{"compound": "splitting of chemisorbed PCH₃ into adsorbed CH₃ and a phosphorus adatom on Al-terminated θ-CuAl₂(001)", "method": "rev-vdW-DF2", "r(C···P) of the scissile bond in the transition structure [Å]": 2.39, "absolute value of the transition-state imaginary frequency, frozen slab [cm^-1]": 382, "Bader charge on the adsorbate in the transition state (net) [e]": -1.85, "ZPE correction to Ea,fwd [eV]": -0.08}
{"compound": "In-Zn-O in the amorphous phase (In:Zn at. ratio 1:3)", "system": "O atom (bonded to 2 In and 2 Zn; 3.21 Å from the defect) at an O vacancy (charge 0; the missing O was bonded to 2 In and 2 Zn; nearest metals Zn at 1.6 Å, Zn at 1.8 Å, In at 1.9 Å, In at 2.8 Å and Zn at 2.9 Å)", "method": "LAK on r2SCAN geometries", "remark": "such values missed their lab check; a learned potential made the glass", "¹⁷O C_Q [MHz]": -2.19}
{"compound": "gaseous Sn(OAc)", "system": "name: (acetato)tin", "method": "ωB97M-V//ωB97X-D3(BJ)", "Sn 5p AO contribution to the ionized MO (vertical ionization) [%]": 95, "root-mean-square radius of the orbital emptied on vertical ionisation [Å]": 1.9}
{"compound": "SrAu5", "space_group": "P6/mmm", "method": "PBEsol + Boltzmann transport", "remark": "the same calculation in r2SCAN missed its lab check", "phonon-limited electrical resistivity along a at 373 K [μΩ·cm]": 23.6, "ρc(373 K), phonon-limited [μΩ·cm]": 8.68, "average electrical resistivity over crystal directions at 373 K, phonon scattering only [μΩ·cm]": 15.0}
{"compound": "H_i defect in amorphous In-Ga-Zn oxide, cation ratio In:Ga:Zn = 2:1:3", "system": "N = 162 atoms, sample 6", "method": "HSE06 (relaxed in HSE06)", "remark": "a learned potential made the glass; the activation energy is too high, to judge by measurements", "long-range migration barrier from the lowest-energy site, charge state +1 [eV]": 1.49}
{"compound": "reaction of [Au(H₂O)₄]³⁺ with C₃H₃N₂⁻ in water to give [Au(C₃H₄N₂)(OH)(H₂O)₂]²⁺ and H₂O", "system": "ligand, in any protonation state: imidazole", "method": "ωB97M-V/C-PCM//B3LYP-D4 with no outer waters", "remark": "the same calculation in ωB97M-V/SMD missed its lab check", "log₁₀ K_bind (25 °C)": 72.6}
{"compound": "a-InGaZnO₄ (cooling rate 270 K/ps)", "system": "O atom (bonded to 1 In and 2 Ga; 1.62 Å from the defect) at an O vacancy (charge +2; the missing O was bonded to 2 In and 1 Ga; nearest metals Ga at 1.9 Å, In at 2.4 Å, In at 2.6 Å, Ga at 3.5 Å and Ga at 3.5 Å)", "method": "DFT (r2SCAN)", "remark": "such values missed their lab check; a learned potential made the glass", "¹⁷O C_Q [MHz]": 4.21, "electric field gradient asymmetry parameter": 0.70}
{"compound": "cobalt incorporated on the nickel sublattice at the Σ5 (310) symmetric tilt grain boundary about [001] in CsCl-type NiAl", "system": "segregant areal density 1.29 nm^-2", "method": "r2SCAN + Landauer transport", "remark": "this method missed its lab check on pure metals' clean boundaries; the solute hardly binds there; the solute's site lies off the boundary plane; what a magnetic solute adds depends strongly on the functional; the functionals differ on the solute's moment; may not be converged", "RA of the spin-up channel alone [fΩ m²]": 1.19, "specific resistance of the spin-down channel [fΩ m²]": 1.54}
{"compound": "hydroxylated rutile SnO2(110), with 4.7 terminal OH and 4.7 bridging OH per nm²", "system": "reaction O-Sn(NMe2)3* + H2O → O-Sn(NMe2)2(OH)* + HNMe2 (co-reactant's ligand exchange; following O-H* + Sn(NMe2)4 → O-Sn(NMe2)3* + HNMe2; the grafted Sn is bonded to one O and one OH of the surface), 1.29 nm² cell", "method": "r2SCAN+rVV10", "remark": "sensitive to the slab's thickness", "ZPE correction to the activation barrier, relative to the adsorbed state [eV]": -0.12, "zero-point vibrational energy (ZPVE) correction to the TS energy, relative to the separated reactants [eV]": 0.03, "zero-point energy correction to the adsorption energy before reaction [eV]": 0.14}
{"compound": "clean Si(001)-2×1", "system": "reaction SiH3CH3(g) → SiH2CH3* + H* (dissociative adsorption; SiH2CH3 goes to the Sb atom and H to the Si atom) at the two atoms of one dimer (bare Si and bare Sb), 2.36 nm² cell", "method": "transition-state theory on rev-vdW-DF2//r2SCAN+rVV10", "remark": "r2SCAN+rVV10 missed its lab check on barriers", "common logarithm of the rate constant in s⁻¹ for the adsorbed reactant to cross the barrier at 800 °C": 9.0, "common logarithm of the rate constant in s⁻¹ for the adsorbed reactant to cross the barrier at 1000 °C": 9.5}
{"compound": "gaseous BHBr2", "system": "name: dibromoborane", "method": "CCSD(T)//ωB97X-D3(BJ)", "vertical IP [eV]": 10.88, "ionization energy (adiabatic) [eV]": 10.59}
{"compound": "N dangling bond (backed by three Ga) with S in place of the N near the interface of Al2SiO5 on GaN(0001)", "system": "in the GaN, 1.2 Å away from interface 2 with Al₂SiO₅, nitrogen face (0001̄)", "method": "hybrid DFT (HSE06)", "remark": "one site in one model", "total spin magnetic moment (q = +2) [μB]": 0.00, "shortest bond length of the S atom, to Ga, charge state +2 [Å]": 2.201, "IAO partial charge on S (charge state +2) [e]": -0.14}
{"compound": "dissociation of ZrCl₄(PH₃) into ZrCl₃(PH₃) and Cl in the gas phase", "method": "B2GP-PLYP-D3(BJ)//ωB97X-D3(BJ)", "remark": "not checked against measurements", "dissociation energy at 0 K [eV]": 4.77}
{"compound": "cubic In₂O₃", "system": "indium-site magnesium complexed with a vacant indium site, charge 0, spin 1, on the In site with 6 O at a mean 2.18 Å and the In site with 6 O at a mean 2.19 Å, about C1 symmetry, nucleus: O with 3 In at 2.07 to 2.15 Å, 2.82 Å from the atom with the most spin", "method": "DD-PBE0 on HSE06 geometries", "¹⁷O A_iso [MHz]": -2.89, "¹⁷O anisotropic HFCC A_aniso (A∥ = A_iso + 2A_aniso) [MHz]": -2.77, "¹⁷O quadrupole coupling constant [MHz]": 5.84, "spin density integrated over the atom's Voronoi cell [electrons]": 0.029}
{"compound": "amorphous Al2O3 with 7.2 OH per nm²", "system": "inhibitor layer of hexanethiol (bound by HexSH + OH* → C6H13S* + H2O), 1.11 nm² cell", "method": "HSE06-D3(BJ)//r2SCAN+rVV10", "remark": "r2SCAN+rVV10 missed its lab check on layers' densities and losses; one patch of a glass that a learned potential made; the slab has a lower form", "ΔE_rxn per added molecule, 0 → 0.9 nm⁻² [eV]": -0.36, "ΔE_rxn per added molecule, 0.9 → 1.8 nm⁻² [eV]": -0.27, "ΔE_rxn per added molecule, 1.8 → 2.7 nm⁻² [eV]": -0.26, "ΔE_rxn per added molecule, 2.7 → 3.6 nm⁻² [eV]": -0.09, "ΔE_rxn per added molecule, 3.6 → 4.5 nm⁻² [eV]": -0.33, "ΔE_rxn per added molecule, 4.5 → 5.4 nm⁻² [eV]": 0.66}
{"compound": "titanium-doped Hf₀.₅Zr₀.₅O₂ in the polar Pca2_1 phase, Ti on 6.25% of cation sites", "system": "film orientation (001), -2% biaxial strain, Hf₁₅Zr₁₅Ti₂O₆₄ simulation cell, one quasi-random structure", "method": "DFT-PBEsol", "remark": "not checked against measurements", "one third of the trace of the static dielectric tensor at fixed strain": 24.2, "out-of-plane static dielectric constant at fixed strain": 25.2, "mean high-frequency relative permittivity": 5.49, "long-axis (a) static dielectric constant, strain-clamped": 21.4, "κ along b (static, fixed strain)": 26.0, "static dielectric constant along the polar c axis at fixed strain": 25.2}
{"compound": "quartz (SiO₂)", "space_group": "P3₂21", "system": "silicon-site boron complexed with silicon-site tin, charge 0, spin 1/2, about C1 symmetry, nucleus: O with 1 B at 1.50 Å and 1 Sn at 1.97 Å, with the most spin", "method": "DD-PBE0 on HSE06 geometries", "remark": "the sign means little, as η is near 1", "¹⁷O quadrupole coupling constant [MHz]": 7.61}
{"compound": "the reaction SiH4* → SiH3* + H* on Si-terminated tetragonal MoSi2(112) precovered with 4.0 N(CH3)2 per nm²", "system": "1.24 nm² cell", "method": "harmonic transition-state theory on rev-vdW-DF2", "remark": "this method missed its lab check on clean surfaces' barriers; the saddle has no imaginary mode on a rigid slab", "log10 of the forward rate coefficient in s⁻¹ at 200 °C": 0.9, "log10 of the forward rate coefficient in s⁻¹ at 300 °C": 2.5, "log10 of the forward rate coefficient in s⁻¹ at 400 °C": 3.7, "log₁₀ of the reaction probability per gas-surface collision at 300 °C, without blocking by the layer": -9.4}
{"compound": "the gas-phase ion-pair formation e⁻ + AlCl2(NHtBu) → AlCl(NHtBu)⁺ (rearranged) + Cl⁻ + e⁻", "method": "B2GP-PLYP-D3(BJ)//ωB97X-D3(BJ)", "remark": "not checked against measurements", "minimum energy thermochemically required for the reaction at 0 K [eV]": 8.08}
{"compound": "transition state of the gas-phase silylation Ti(N(CH3)2)3Cp + SiH4 → Ti(N(CH3)2)2(SiH3)Cp + HN(CH3)2", "system": "reaction path with 2S+1 = 1", "method": "ωB97X-D3(BJ)", "magnitude of the imaginary wavenumber [cm^-1]": 658, "sum of Hirshfeld atomic charges Σq over the fragment from reactant 1 [e]": 0.41}
{"compound": "the aqueous equilibrium [Cu(C3H4N2)(H2O)4]²⁺ ⇌ [Cu(C3H4N2)(OH)(H2O)3]⁺ + H⁺", "system": "ligand, in any protonation state: imidazole", "method": "PBE0-D3(BJ)/SMD//B3LYP-D4 with 12 explicit outer waters", "remark": "the same calculation in ωB97M-V/SMD missed its lab check; the method's mean absolute error on like measurements is 2.2 log units", "acidity constant pK_a at 25 °C": 5.5}
{"compound": "surface reaction CH₃NH* → CH₂NH* + H* on the Ni-terminated δ-Ni₂Si(100) surface (axes b < a < c)", "method": "rev-vdW-DF2", "r(C···H) of the scissile bond in the transition structure [Å]": 1.66, "absolute value of the transition-state imaginary frequency, frozen slab [cm^-1]": 754, "Bader charge on the adsorbate in the transition state (net) [e]": -0.56, "ZPE correction to Ea,fwd [eV]": -0.15}
{"compound": "O-transfer step from adsorbed O₃ to the Pt(111) surface, O₃* → O₂* + O*", "method": "optB88-vdW//rev-vdW-DF2", "remark": "the same calculation in rev-vdW-DF2 missed its lab check; it probably has a faster way to split", "forward barrier Ea,fwd, referenced to the adsorbed reactant [eV]": 0.09, "ETS relative to the gas-phase reactant [eV]": -1.84}
{"compound": "an isolated pair of neutral Si and Sn atoms", "system": "lowest electronic state found, head-on collision, by centre-of-mass energy", "method": "scalar-relativistic r2SCAN", "remark": "not checked against measurements", "distance of closest approach r0 at E = 1 eV [Å]": 1.841, "distance of closest approach r0 at E = 3 eV [Å]": 1.745, "distance of closest approach r0 at E = 10 eV [Å]": 1.550, "distance of closest approach r0 at E = 30 eV [Å]": 1.306, "distance of closest approach r0 at E = 100 eV [Å]": 1.021, "distance of closest approach r0 at E = 300 eV [Å]": 0.791}
{"compound": "rutile TiO₂ with 2 Ti replaced by Hf in a supercell of 8 formula units", "system": "single SQS, zero stress, space group P1, ideal rutile axes with a ≤ b", "method": "r2SCAN+rVV10", "remark": "this method missed its lab check; the cell is polar, so this may be a frozen ferroelectric's response; undoped rutile TiO2 comes out much too soft", "soft-mode frequency ωs in the a direction [cm^-1]": 163, "soft-mode frequency along the b axis [cm^-1]": 159, "soft TO mode frequency for E ∥ c [cm^-1]": 188, "soft-mode dielectric strength normalised to the sum over all polar phonons (E ∥ a)": 0.73, "Δε_soft/ε_ion along b": 0.67, "proportion of the ionic dielectric response along c arising from the soft phonon": 0.68}
{"compound": "SiH₂Cl₂/IrSi(011), Si-terminated, axes b < a < c", "method": "rev-vdW-DF2", "remark": "this method missed its lab check; some starts fell apart, so it may be short-lived", "adsorbate binding energy (negative = attractive) [eV]": -0.44, "reaction energy to form it from the gases HCl, SiH₄ and H₂ [eV]": -2.03}
{"compound": "Ag", "space_group": "Fm3̄m", "system": "substitutional La on the Ag site at the maximum of the generalized stacking fault energy (GSFE) curve for 1/6[112̄] slip on the (111) plane", "method": "DFT (r2SCAN)", "Q_Bader(La), site nearest the fault plane [e]": 1.45, "dNN(La), site closest to fault plane [Å]": 2.998, "Bader charge of La far from the fault [e]": 1.44, "distance between La and its closest neighboring atom, far from the fault [Å]": 3.017, "relaxation volume Ω_rel in the bulk-like region distant from the fault [Å3]": 19.3}
{"compound": "the gas-phase dissociation Co(SiH3)(CO)3 → Co(SiH3)(CO)2 + CO", "method": "PBE0-D3(BJ)//ωB97X-D3(BJ)", "remark": "not checked against measurements; the double hybrid and the other functionals disagree; a ground state's spin is unsure", "dissociation energy at 0 K [eV]": 1.46}
{"compound": "Pca2₁ ZrO₂", "system": "+2% biaxially strained (001) film, homogeneous polarization reversal along the T-phase path", "method": "r2SCAN+rVV10", "average anion displacement during polarization switching, measured against the cations [Å]": 0.526, "average dynamical charge per anion along the switching path [e]": -1.88}
{"compound": "perovskite SrTiO3 with 1 Mg for Ti and 1 O vacancy in 8 formula units", "system": "lowest arrangement found, stress-free, space group Pm, pseudocubic axes a ≤ b ≤ c, single domain at 0 K and fixed strain", "method": "DFT (LDA)", "remark": "the same calculation in r2SCAN+rVV10 missed its lab check; functionals disagree over twofold along one direction; the cell is polar, so this may be a frozen ferroelectric's response; omits the quantum motion that keeps real SrTiO3 non-polar", "directionally averaged static relative permittivity εr": 148, "static k-value in the a direction": 142, "static εr along b": 139, "c-axis static κ": 164}
{"compound": "2-QL In₂S₃ film (α-In₂Se₃ prototype) with AcBbA–BcCaB stacking and a tetrahedral–tetrahedral interface", "system": "anions in capital letters, lowest plane first, gate-doped equally from both sides, carrier distribution at 300 K, atoms not allowed to move", "method": "rev-vdW-DF2 with spin-orbit coupling", "remark": "not checked against measurements", "carrier fraction in layer 1 (counted from the bottom) at 0.3×10¹³ cm⁻² electron doping": 0.48, "carrier fraction in layer 2 (counted from the bottom) at 0.3×10¹³ cm⁻² electron doping": 0.52, "carrier fraction in layer 1 (counted from the bottom) at 1×10¹³ cm⁻² electron doping": 0.48, "carrier fraction in layer 2 (counted from the bottom) at 1×10¹³ cm⁻² electron doping": 0.52, "carrier fraction in layer 1 (counted from the bottom) at 3×10¹³ cm⁻² electron doping": 0.48, "carrier fraction in layer 2 (counted from the bottom) at 3×10¹³ cm⁻² electron doping": 0.52}
{"compound": "Ca and Si co-doped wurtzite AlN (8.33% and 8.33% of cation sites, respectively)", "system": "(0001) thin film, -3% epitaxial strain, one Al₄₀Ca₄Si₄N₄₈ SQS supercell, lowest unconstrained path found for ferroelectric switching of 48 f.u.", "method": "r2SCAN+rVV10", "VTS per cation [Å3]": 21.13, "c/a ratio at the transition state": 1.726, "theoretical band-gap energy (at the transition state) [eV]": 3.52}